Simulation summary

Crystal & Symmetry & Case & Theory & Remark & Density of states within about 0.2 eV of the Fermi level [states/eV per atom] \\
\hline
AlTa$_5$W$_4$ & P4/mmm & - & r²SCAN+SOC & - & 0.560 \\
RuZr$_5$ & C2/m & - & DFT (r2SCAN) & - & 1.137 \\
AgPt$_4$ & I4/m & (100) slab, 9.4 Å film & HISS+SOC & - & 0.719 \\
Mg$_6$Sn$_3$Sr$_2$ & P$\bar{6}$2m & (10$\bar{1}$0) slab, 7.5 Å film & r²SCAN+rVV10 & doubtful & 0.314 \\